As measured, KTaO3 (Pm-3m) has a = 3.99 Å (cubic perovskite, 298 K) and a density of 7.012 g/cm³ (cubic perovskite). When cubic KTaO$_{3}$ is calculated with PBE, the cell length a is 4.029 Å, the ρ is 6.808 g/cm^3, the average nearest-neighbor distance ⟨d$_{NN}$⟩ is 2.181 Å, the minimum first-shell coordination distance d$_{min}$ of Ta is 2.014 Å and the longest Ta bond length in the first coordination shell is 2.014 Å.